Si$_3$H$_8$* → SiH$_3$SiH$_2$SiH$_2$* + H* on Ni/Si-terminated NiSi(111) with 1.9 acac per nm², 1.54 nm² cell, acac: acetylacetonate / rev-vdW-DF2 / Si-H bond length in the transition state (breaking bond) 1.62 Å / ν$_{imag}$ of the transition state (magnitude, slab frozen) 193 cm-1 / net atomic Bader charges summed over the adsorbate in the transition state -0.18 e / ZPE difference between transition state and initial state -0.07 eV
SiH$_2$(CH$_3$)$_2$(ads) → SiH(CH$_3$)$_2$(ads) + H(ads) on the W(110) surface / rev-vdW-DF2 (remark: it probably has a faster way to split) / Si-H bond length in the transition state (breaking bond) 2.01 Å / ν$_{imag}$ of the transition state (magnitude, slab frozen) 446 cm-1 / net atomic Bader charges summed over the adsorbate in the transition state -0.56 e / ZPE difference between transition state and initial state -0.04 eV
the reaction SiH3Cl* → SiH2Cl* + H* on Si-terminated CoSi2(111) precovered with 9.9 Cl per nm², 1.12 nm² cell / rev-vdW-DF2 (remark: the layer has a lower arrangement that the search missed; the surface itself rearranges; the layer rearranges into a higher form than its reference, and a lower one may exist; may include a further rebuilding of the surface; DFT didn't follow the whole path) / Si-H bond length in the transition state (breaking bond) 2.01 Å / ν$_{imag}$ of the transition state (magnitude, slab frozen) 961 cm-1 / net atomic Bader charges summed over the adsorbate in the transition state -0.17 e / ZPE difference between transition state and initial state -0.06 eV
SiH$_4$* → SiH$_3$* + H* on the Si-terminated Mo$_3$Si(110) surface with 3.0 CO/nm² preadsorbed, slab area 1.35 × 10⁻¹⁴ cm² per cell / rev-vdW-DF2 / Si-H bond length in the transition state (breaking bond) 2.34 Å / ν$_{imag}$ of the transition state (magnitude, slab frozen) 498 cm-1 / net atomic Bader charges summed over the adsorbate in the transition state -0.44 e / ZPE difference between transition state and initial state -0.07 eV
SiH$_3$N(CH$_3$)$_2$* → SiH$_2$N(CH$_3$)$_2$* + H* on Si-terminated C54-TiSi$_2$(111) with preadsorbed CH$_3$CH(CH$_3$)O at 4.4 nm⁻², slab area 1.36 × 10⁻¹⁴ cm² per cell / rev-vdW-DF2 (remark: the layer has a lower arrangement that the search missed; the surface itself rearranges; counts from the reactant's rearranged layer; the top may be too high, as its layer is in a higher form than the reactant's; the search may have missed a lower arrangement of the layer) / Si-H bond length in the transition state (breaking bond) 1.72 Å / ν$_{imag}$ of the transition state (magnitude, slab frozen) 437 cm-1 / net atomic Bader charges summed over the adsorbate in the transition state -0.20 e / ZPE difference between transition state and initial state -0.07 eV
Langmuir–Hinshelwood step Si$_2$H$_6$* + Cl* → SiH$_3$SiH$_2$* + HCl* on the (0001) surface of Ru precovered with 5.9 Cl per nm², slab area 1.02 × 10⁻¹⁴ cm² per cell / rev-vdW-DF2 (remark: the barrier may be too high, as the path starts above the reactants' lowest state; a lower path, on which other bonds change too, may exist; the barrier may be too low, as DFT didn't follow the whole path) / Si-H bond length in the transition state (breaking bond) 2.73 Å / hydrogen-chlorine distance in the activated complex (bond being formed) 1.32 Å / ν$_{imag}$ of the transition state (magnitude, slab frozen) 139 cm-1 / net atomic Bader charges summed over the adsorbate in the transition state 0.64 e / ZPE difference between transition state and initial state 0.00 eV
the reaction Si3H8* → SiH3SiHSiH3* + H* on Co/Si-terminated CoSi(100) precovered with 3.4 CO per nm², 1.17 nm² cell / rev-vdW-DF2 (remark: the barrier may be too low, as DFT didn't follow the whole path) / Si-H bond length in the transition state (breaking bond) 2.41 Å / ν$_{imag}$ of the transition state (magnitude, slab frozen) 409 cm-1 / net atomic Bader charges summed over the adsorbate in the transition state 0.04 e / ZPE difference between transition state and initial state -0.04 eV
cyclo[C(CF$_3$)CHC(CF$_3$)OSiHO]* → cyclo[C(CF$_3$)CHC(CF$_3$)OSiO]* + H* on Ir(111) / rev-vdW-DF2 (remark: the saddle is mainly another motion than the bond's breaking) / Si-H bond length in the transition state (breaking bond) 1.53 Å / ν$_{imag}$ of the transition state (magnitude, slab frozen) 94 cm-1 / net atomic Bader charges summed over the adsorbate in the transition state 0.24 e / ZPE difference between transition state and initial state -0.05 eV